At the rev-vdW-DF2 level, the band of the Si-O stretch of OH bonded to Si (2 modes per cell) at the reacting site after the step O-HfI3* + NH3 → O-HfI2(NH2)* + HI (earlier: HfI4 binds at O-H and loses I as HI) on α-cristobalite SiO2(101) surface with 4.9 single silanol groups per nm² (cell covering 1.6 square nanometres) (remark: such values missed their lab check in r2SCAN+rVV10; the product may have lower forms) shows a mean harmonic wavenumber weighted by IR intensity of 942 1/cm.